Computed values

At the HSE06 level, GePb2Si2C4Sn in P1, triclinic shows a ΔEf of 0.72 eV per atom.